transition-state theory on ωB97M-V//r2SCAN+rVV10 gives the reaction O-[C3H9Si]* + HfCp(NMe2)3 → O-Hf(C5H5)(NMe2)2* + [C3H9Si]NMe2 (HfCp(NMe2)3 = (cyclopentadienyl)tris(dimethylamido)hafnium) at a full inhibitor layer of (dimethylamino)trimethylsilane (bound by SiMe3(NMe2) + H* → SiC3H9* + C2H7N; 2.8 per nm²), less one molecule per cell, on amorphous SiO2 with 4.1 OH/nm² (1.45 nm² cell, gas at 10 Pa) (remark: not checked against measurements; one patch of a glass that a learned potential made; the slab has a lower form; with estimated vibrations) a lg(r_net / s⁻¹) per site, competing pathways excluded, T = 150 °C of -23.4, a lg(r_net / s⁻¹) per site, competing pathways excluded, T = 250 °C of -19.7 and a lg(r_net / s⁻¹) per site, competing pathways excluded, T = 350 °C of -17.1.

transition-state theory on rev-vdW-DF2//r2SCAN+rVV10 predicts that the reaction MoO2Br2 → MoO2Br2* (in which the surface's Si-N bond parts) at a full inhibitor layer of acetic acid (bound by AcOH + NH2* → C2H3O2* + NH3; 4.3 per nm²) on amorphous Si3N4 with 4.3 NH2 and 4.3 NH per nm² (1.16 nm² cell, gas at 10 Pa) (remark: not checked against measurements; its edge-sharing tetrahedra may be unusually reactive; one patch of a glass that a learned potential made; the product can fall back, so it assumes a further step that takes 1 s; the slab has a lower form; with estimated vibrations) has a lg(r_net / s⁻¹) per site, competing pathways excluded, T = 250 °C of -5.9, a lg(r_net / s⁻¹) per site, competing pathways excluded, T = 400 °C of -7.6 and a lg(r_net / s⁻¹) per site, competing pathways excluded, T = 550 °C of -8.6.

transition-state theory on optB88-vdW//r2SCAN+rVV10 gives the reaction Ru(tmm)(CO)3 → C7H5O3Ru* + H* (by C-H scission; Ru(tmm)(CO)3 = tricarbonyl(trimethylenemethane)ruthenium) at a full inhibitor layer of hexanethiol (bound by HexSH → C6H13S* + ½ H2; 5.7 per nm²), less one molecule per cell, on bare Ru(0001) (1.57 nm² cell, gas at 10 Pa) (remark: not checked against measurements; assumes that the H is carried off; with estimated vibrations) a lg(r_net / s⁻¹) per site, competing pathways excluded, T = 150 °C of -10.6, a lg(r_net / s⁻¹) per site, competing pathways excluded, T = 250 °C of -8.8 and a lg(r_net / s⁻¹) per site, competing pathways excluded, T = 350 °C of -7.6.

transition-state theory on optB88-vdW//r2SCAN+rVV10 predicts that the reaction MoO2Cl2 → MoO2Cl* + Cl* at a full inhibitor layer of hexamethyldisilazane (bound by SiMe3(NHSiMe3) → Si2C6H18N* + ½ H2; 1.7 per nm²), less one molecule per cell, on clean TiN(100) surface (1.78 nm² cell, gas at 10 Pa) (remark: not checked against measurements; its electronic state is in doubt; the product can fall back, so it assumes a further step that takes 1 s; with estimated vibrations) has a lg(r_net / s⁻¹) per site, competing pathways excluded, T = 250 °C of -3.5, a lg(r_net / s⁻¹) per site, competing pathways excluded, T = 400 °C of -2.5 and a lg(r_net / s⁻¹) per site, competing pathways excluded, T = 550 °C of -1.9.